Computed values

Calculations on SrCaAuGa (R3m) with GGA-PBEsol yield a bulk resistivity at room temperature of 34.3 micro-ohm cm.
With r²SCAN, we obtain for rock-salt HfN (Fm-3m) (+3.6% shear strain between [110] and [001]) a bulk resistivity at room temperature of 15.8 micro-ohm cm. Measurements on unstrained HfN (cubic, Fm-3m) find a resistivity of 33 μΩ cm (298 K).
With GGA-PBEsol, we obtain for RuHfZr4 (P4/mmm, #123) a bulk resistivity at room temperature of 38.0 micro-ohm cm.
Calculations on Cd2Ba (Fd-3m, #227) with r²SCAN yield a bulk resistivity at room temperature of 104.1 micro-ohm cm.
With GGA-PBEsol, we obtain for Ir2Si3 (P-3m1, #164) (constrained to the Co2Si3 lattice) a bulk resistivity at room temperature of 15.2 micro-ohm cm.
Calculations on Hf4CB3 (P4/mmm, #123) with GGA-PBEsol yield a bulk resistivity at room temperature of 9.2 micro-ohm cm.
Calculations on MgSc2Ir (Fm-3m) with r²SCAN yield a bulk resistivity at room temperature of 46.3 micro-ohm cm.
With r²SCAN, we obtain for AlAg2Sr (R3m, #160) a bulk resistivity at room temperature of 17.6 micro-ohm cm.
With r²SCAN, we obtain for InNb2 (I4/mmm, #139) a bulk resistivity at room temperature of 29.9 micro-ohm cm.
Calculations on Sc6O (P-31m, #162) with r²SCAN yield a bulk resistivity at room temperature of 72.1 micro-ohm cm.
With r²SCAN, we obtain for GaLaMgCa (F-43m, #216) a bulk resistivity at room temperature of 32.1 micro-ohm cm.
Calculations on Ti3B4 (Immm, #71) with r²SCAN yield a bulk resistivity at room temperature of 13.0 micro-ohm cm.
With r²SCAN, we obtain for Al3CuY3Ge2 (P-62m, #189) a bulk resistivity at room temperature of 38.6 micro-ohm cm.
Calculations on TaHfGe (Fmmm, #69) with r²SCAN yield a bulk resistivity at room temperature of 32.2 micro-ohm cm.
With GGA-PBEsol, we obtain for Ru2BaSiP (I4mm, #107) a bulk resistivity at room temperature of 18.8 micro-ohm cm.
With GGA-PBEsol, we obtain for Pt5Ag (P4/mmm, #123) a bulk resistivity at room temperature of 14.3 micro-ohm cm.